Computed values

crystal  system  theory  remark  result
(CH3)2NNH2 adsorbed on CH2CHCH2-precovered Ru(0001) with 2.9 CH2CHCH2 per nm²  1.02 nm² cell  rev-vdW-DF2  this method missed its lab check on clean surfaces  E<sub>ad</sub> (negative = bound) -1.09 eV; coverage-induced change in adsorption energy from the clean surface (positive if weaker) 0.72 eV
Ga vacancy (V_Ga) near the heterojunction of pseudomorphic Al<sub>0.25</sub>Ga<sub>0.75</sub>N with GaN(0001)  4.2 Å into Al<sub>0.25</sub>Ga<sub>0.75</sub>N from interface 1, Ga-face (0001) GaN against Al<sub>0.25</sub>Ga<sub>0.75</sub>N, site bonded to 4 N  hybrid DFT (HSE06)  one site in one model; the defect moves or rebonds away from this site; not converged with the cell's size; this method missed its lab check  (+3/0) charge transition level above the VBM of Al<sub>0.25</sub>Ga<sub>0.75</sub>N 0.98 eV; conduction band minimum of Al<sub>0.25</sub>Ga<sub>0.75</sub>N minus the (+3/0) charge transition level 2.73 eV
α-cristobalite SiO2(101) with 4.9 single silanols per nm²  surface O atom (bonded to Si, and to Zn of the adsorbate; 0.3 Å below the adsorbate-free surface's top heavy atom) beside the adsorbed product of the step O-ZnMe* + H → O-Zn(CH2)* + H2 (earlier: ZnMe2 binds at O-H and loses Me as CH4), coverage 0.61 per nm²  PBEsol ΔSCF on r²SCAN+rVV10 geometries  its lab check passed, but had no case like this; the product may have lower forms  O 1s BE (vs. E<sub>vac</sub> of the adsorbate-free surface, one-point calibration to experiment) 536.84 eV; O 1s relative binding energy (substrate line set to zero) -1.11 eV
HfF<sub>4</sub>⁻ + C<sub>2</sub>H<sub>4</sub>⁺ ion-pair channel of gas-phase HfF<sub>4</sub>(C<sub>2</sub>H<sub>4</sub>) under electron impact  -  CCSD(T)//ωB97X-D3(BJ)  not checked against measurements  reaction threshold energy from thermochemistry at 0 K 10.38 eV